DFT results

Q: What does RPBE//rev-vdW-DF2 give for adsorbed SiH2Cl on the Ni-terminated δ-phase Ni2Si(100) slab (lattice parameters b < a < c) with a preadsorbed PF3 coverage of 2.9 nm⁻² (cell cross-section 1.05 nm^2) (remark: the same calculation in rev-vdW-DF2 missed its lab check on clean surfaces; the layer rearranges into a higher form than its reference, and a lower one may exist)?
A: The formation energy (against SiH4(g), HCl(g) and H2(g)) is -1.47 eV and the change in adsorption energy from the clean surface (positive if weaker) is 0.47 eV.

Q: What does HSE06 give for oxygen vacancy (V_O) in amorphous indium gallium tin oxide with In:Ga:Sn = 1:1:1 (site mean, E_F set to the CBM, μ = ½E(O2)) (remark: a learned potential made the glass; not checked against measurements; some of its traps are shallow in r2SCAN, and may ionise in a larger cell)?
A: The formation energy (charge 0) is 3.08 eV.

Task: estimate the HISS result for an In vacancy close to the interface between Al2O3 and the cation-terminated (001) surface of In0.5Ga0.5As (6.4 Å into the In0.5Ga0.5As from interface 2, the lower cation-terminated (001) face of In0.5Ga0.5As against Al2O3, at a site bonded to 4 As, Fermi level at the VBM of In0.5Ga0.5As, against tetragonal In) (remark: one site in one model; a hybrid's energy for a metal is a doubtful reference; not checked against measurements).
Answer: formation energy (charge -1) 4.71 eV, formation energy (charge -2) 5.12 eV and formation energy (charge -3) 6.04 eV

Q: What does HISS give for silicon on the aluminum site near the interface of a-Al2O3 on a-InGa3Zn2O8 (0.3 Å into the amorphous Al2O3 from interface 2, at a site bonded to 4 O, Fermi level at the VBM of amorphous InGa3Zn2O8, against Si and fcc Al) (remark: one site in one model; a hybrid's energy for a metal is a doubtful reference; not checked against measurements)?
A: The formation energy (charge +1) is -3.04 eV.

Task: estimate the RPBE//rev-vdW-DF2 result for Mo(NH2)(PF3)4 adsorbed on Mo/N-terminated β-Mo2N(001) (remark: the same calculation in rev-vdW-DF2 missed its lab check; some starts fell apart, so it may be short-lived).
Answer: formation energy (against Mo(s), HF(g), PH3(g), NH3(g) and H2(g)) -5.85 eV

Task: estimate the r2SCAN result for V_O near the a-SiO2/β-Ga2O3(-201) interface (3.7 Å into the β-Ga2O3 from interface 1, at a site bonded to 3 Ga, Fermi level at the VBM of β-Ga2O3, against O2 molecules) (remark: one site in one model; not checked against measurements).
Answer: formation energy (charge 0) 4.38 eV

Task: estimate the optB88-vdW//rev-vdW-DF2 result for C2H5(ads) on CO-precovered Rh(111) with a CO areal density of 9.9 × 10^14 cm⁻² (cell cross-section 1.01 nm^2) (remark: the same calculation in rev-vdW-DF2 missed its lab check on clean surfaces).
Answer: formation energy (against CH4(g) and H2(g)) 1.47 eV and change in adsorption energy from the clean surface (positive if weaker) 0.56 eV

Q: What does r2SCAN+rVV10//rev-vdW-DF2 give for atomic O adsorbed on Ru(0001) precovered with 3.1 Me-amd per nm² (1.59 nm² cell, Me-amd: N,N'-dimethylacetamidinate) (remark: the same calculation in rev-vdW-DF2 missed its lab check on clean surfaces)?
A: The formation energy (against H2O(g) and H2(g)) is -0.65 eV.

Q: What does RPBE//rev-vdW-DF2 give for CH3CH2CH2C* on Al/Cu-terminated θ-CuAl2(101) (remark: the same calculation in rev-vdW-DF2 missed its lab check)?
A: The formation energy (against CH4(g) and H2(g)) is 4.63 eV.

Q: What does r2SCAN give for Zn on Hf's site near the interface of amorphous HfO2 on amorphous InGaZnO4 (0.5 Å into the amorphous HfO2 from interface 2, at a site bonded to 8 O, Fermi level at the VBM of amorphous InGaZnO4, against hcp Zn and hcp Hf) (remark: one site in one model; includes a wider rearrangement of the stack; not converged with the cell's size; not checked against measurements)?
A: The formation energy (charge +2) is 8.53 eV and the formation energy (charge +1) is 8.94 eV.

Q: What does HSE06 give for substitutional C on the Si site near the SiO2/4H-SiC(11-20) interface (0.6 Å into the amorphous SiO2 from interface 2, at a site bonded to 1 C + 3 O, Fermi level at the VBM of 4H-SiC, against graphite and Si) (remark: one site in one model; not checked against measurements)?
A: The formation energy (charge +2) is 4.64 eV, the formation energy (charge +1) is 5.21 eV and the formation energy (charge 0) is 5.44 eV.

Q: What does rev-vdW-DF2 give for Ir(cod)Cp adsorbed on Ir(211) precovered with 1.6 (Cp) per nm² (1.82 nm² cell, cod: 1,5-cyclooctadiene) (remark: this method missed its lab check on clean surfaces)?
A: The formation energy (against Ir(cod)Cp(g)) is -2.99 eV and the change in adsorption energy from the clean surface (positive if weaker) is 1.00 eV.

Q: What does optB88-vdW//rev-vdW-DF2 give for AlCl2* on Al/Cu-terminated η2-CuAl(001), Miller indices in the b < c < a setting (remark: the same calculation in rev-vdW-DF2 missed its lab check)?
A: The formation energy (against Al(s), HCl(g) and H2(g)) is -3.54 eV.

Q: What does HSE06 give for amorphous gallium zinc oxide (5:1 Ga:Zn) with one O replaced by F (O site originally coordinated by two Ga (1.84, 1.86 Å) and one Zn (2.03 Å), Fermi level at the CBM, referenced to ½F2 and ½O2) (remark: a learned potential made the glass; not checked against measurements; one site in one model; the ion has left its site, so it's more like an interstitial near a neutral vacancy)?
A: The formation energy (charge -1) is -0.02 eV.

Q: What does rev-vdW-DF2 give for Al(CH2CHCH2)I on Al-terminated Ni2Al3(10-11) (remark: this method missed its lab check; some starts fell apart, so it may be short-lived)?
A: The formation energy (against Al(s), CH4(g), HI(g) and H2(g)) is 0.02 eV.

Task: estimate the r2SCAN+rVV10//rev-vdW-DF2 result for adsorbed Al(CH3)2ClI on the Al-terminated ZrAl3(110) slab in the D0₂₃ structure (remark: the same calculation in rev-vdW-DF2 missed its lab check).
Answer: formation energy (against Al(s), CH4(g), HCl(g), HI(g) and H2(g)) -2.79 eV

Q: What does HISS give for interstitial H near the orthorhombic HfO2(100)/amorphous Al2O3 interface (6.3 Å into the orthorhombic HfO2 from interface 2, bonded to 1 O at charge +1, bonded to 2 Hf at charge -1, Fermi level at the VBM of orthorhombic HfO2, against H2 molecules) (remark: one site in one model; not checked against measurements)?
A: The formation energy (charge -1) is 5.93 eV.

Task: estimate the HISS result for tin on the zinc site near the interface of a-Al2O3 on a-InGaZn4O7 (1.4 Å into the amorphous InGaZn4O7 from interface 2, at a site bonded to 4 O, Fermi level at the VBM of amorphous InGaZn4O7, against grey Sn and hcp Zn) (remark: one site in one model; a hybrid's energy for a metal is a doubtful reference; not checked against measurements).
Answer: formation energy (charge +1) -0.80 eV and formation energy (charge 0) 1.46 eV

Q: What does HSE06 (relaxed in HSE06) give for interstitial oxygen in amorphous indium gallium zinc oxide (In:Ga:Zn = 1:1:4) (site that relaxes to a peroxide ion in charge state 0, with one O bonded to Zn at 2.00 Å and In at 2.20 Å and the second O to two Zn at 1.97 and 1.99 Å, E_F = E_CBM, μ referenced to ½O2) (remark: a learned potential made the glass; not checked against measurements, and a related check on crystals missed; one site in one model; includes a lasting rearrangement of the glass; a lower form of another sort isn't counted)?
A: The formation energy (charge -1) is 0.03 eV.

Task: estimate the RPBE//rev-vdW-DF2 result for CH3CH2CH2CH/CoSi2(110) with mixed Co/Si termination (remark: the same calculation in rev-vdW-DF2 missed its lab check).
Answer: formation energy (against CH4(g) and H2(g)) 3.35 eV

Q: What does r2SCAN give for Cl_i in a-In-Ga-O (In:Ga = 1:5) (relative to ½Cl2 with E_F at the conduction band minimum, for a site whose q = -1 configuration is chloride, Cl bridging two In atoms at 2.57 and 2.94 Å) (remark: a learned potential made the glass; not checked against measurements; one site in one model; includes a lasting rearrangement of the glass)?
A: The formation energy (charge -1) is -1.16 eV.

Q: What does r2SCAN give for interstitial O near the interface of monoclinic HfO2(001) on amorphous SiO2 (5.5 Å into the amorphous SiO2 from interface 1, bonded to 1 O at charge +2, bonded to 2 Si at charge -2, Fermi level at the VBM of monoclinic HfO2, against O2 molecules) (remark: one site in one model; includes a wider rearrangement of the stack; its depth differs with its charge; not checked against measurements)?
A: The formation energy (charge -1) is 3.44 eV.

Q: What does HSE06 give for interstitial H near the interface of amorphous ZrO2 on amorphous Al2O3 (1.4 Å into the amorphous Al2O3 from interface 2, bonded to 1 O at charge +1, bonded to 1 Zr at charge -1, Fermi level at the VBM of amorphous ZrO2, against H2 molecules) (remark: one site in one model; not checked against measurements)?
A: The formation energy (charge -1) is 4.69 eV.

Task: estimate the HISS result for an O vacancy near the interface of HfO2/SiO2 on Si(001) (1.7 Å into the amorphous SiO2 from interface 3, the second interface of SiO2 with HfO2, at a site bonded to 2 Si, Fermi level at the VBM of Si, against O2 molecules) (remark: one site in one model; not checked against measurements).
Answer: formation energy (charge +1) 6.92 eV and formation energy (charge 0) 6.20 eV

Q: What does HISS give for substitutional C on the Si site near the Al2O3/4H-SiC(0001) interface (1.0 Å into the 4H-SiC from interface 1, the Si face, (0001), of 4H-SiC against Al2O3, at a site bonded to 3 C + 1 O, Fermi level at the VBM of 4H-SiC, against graphite and Si) (remark: one site in one model; includes a wider rearrangement of the stack; not converged with the cell's size; an unsure charge correction; not checked against measurements)?
A: The formation energy (charge -2) is 10.36 eV.

Task: estimate the rev-vdW-DF2 result for TiO(CH3CH(CH3)O) adsorbate on the N/Ti-terminated (100) surface of TiN (remark: this method missed its lab check).
Answer: formation energy (against Ti(s), CH4(g), H2O(g) and H2(g)) -1.28 eV

Q: What does rev-vdW-DF2 give for CH3C(CH3)N on Al-terminated NiAl(100) (remark: this method missed its lab check)?
A: The formation energy (against CH4(g), NH3(g) and H2(g)) is 1.02 eV.

Task: estimate the RPBE//rev-vdW-DF2 result for Al(CH3)2Cp adsorbed on Al/Ru-terminated RuAl(110) (remark: the same calculation in rev-vdW-DF2 missed its lab check; an adsorbate's ring lies on the surface, and has nearly left its metal; some starts fell apart, so it may be short-lived).
Answer: formation energy (against Al(CH3)2Cp(g)) -1.01 eV and formation energy (against Al(s), CH4(g) and H2(g)) 6.80 eV

Q: What does optB88-vdW//rev-vdW-DF2 give for Ti(CH3CH(CH3)O)2 adsorbed on Si/Ti-terminated C54-TiSi2(131) (axes a < b < c) (remark: the same calculation in rev-vdW-DF2 missed its lab check)?
A: The formation energy (against Ti(s), CH4(g), H2O(g) and H2(g)) is -1.30 eV.

Q: What does optB88-vdW//rev-vdW-DF2 give for SiH3 on silicon-terminated tetragonal MoSi2(112) with a pre-existing (CH3)3CN coverage of 2.4 per nm² (cell cross-section 1.65 nm^2) (remark: the same calculation in rev-vdW-DF2 missed its lab check on clean surfaces)?
A: The formation energy (against SiH4(g) and H2(g)) is -0.49 eV.

Q: What does RPBE//rev-vdW-DF2 give for SiH2CH3 on TaSi2(10-12) with Si termination and an Br precoverage of 7.9 per nm² (cell cross-section 1.53 nm^2) (remark: the same calculation in rev-vdW-DF2 missed its lab check on clean surfaces; the surface itself rearranges; the layer rearranges into a higher form than its reference, and a lower one may exist; the layer has a lower arrangement that the search missed; may include a further rebuilding of the surface)?
A: The formation energy (against CH4(g), SiH4(g) and H2(g)) is 1.57 eV and the change in adsorption energy from the clean surface (positive if weaker) is 1.61 eV.

Q: What does DD-PBE0 give for one H sitting in an O vacancy of amorphous In-Sn oxide having In:Sn = 9:1 (averaged over sites, Fermi level at E_C, chemical potentials from ½O2 and ½H2) (remark: a learned potential made the glass; not checked against measurements; some of its traps are shallow in r2SCAN, and may ionise in a larger cell; at some sites another trap is over 1 eV lower)?
A: The formation energy (charge -1) is 5.27 eV.